## Zr2Sn3Se10 (C2/m)
r2SCAN+rVV10+SOC results
hole effective mass (harmonic mean over directions): 0.474 m₀